[r2SCAN with HSE06 band edges] natrotantite (Na₂Ta₄O₁₁), Taᵢ, at the chemical potential limit most favorable to the defect (remark: further charges may be stable): E_form (EF at midgap) = -2.38 eV